compound & symmetry & theory & energy relative to the composition-weighted average of In2Ga2As3Sb and Al2Ga2As3Sb in their Amm2 forms [meV per atom] \\
\hline
orthorhombic AlInGa2As3Sb & Amm2 & HSE03 & 26.54 \\